Calculated properties

formula	symmetry	theory	formation energy referenced to the I-42m phases of Ag2HgSnS4 and Ag2HgSnSe4 [meV per atom]
Ag2HgSnSe2S2	#5	BEEF-vdW	0.732